DFT results

reactant complex of the gas-phase ligand exchange Ni(acac)2 + BH3 → NiH(acac) + BH2OC(CH3)(CHC(CH3)(O)), triplet; acac: acetylacetonate by ωB97X-D3(BJ) → Ni-O distance (bond that the reaction breaks) 2.02 Å, Ni-O Mayer bond order (bond that the reaction breaks) 0.78, B-H distance (bond that the reaction breaks) 1.26 Å, B-H Mayer bond order (bond that the reaction breaks) 0.72, Ni-H distance (bond that the reaction forms) 1.80 Å, Ni-H Mayer bond order (bond that the reaction forms) 0.29
gaseous Ni(acac), name: (acetylacetonato)nickel by ωB97X-D3(BJ) → Ni-O distance (center to ligand) 1.877 Å, O-Ni-O angle 107 degrees